Cu2Pt3Ba [P6/mmm]
functional: TM
volume: 17.6 Å³/atom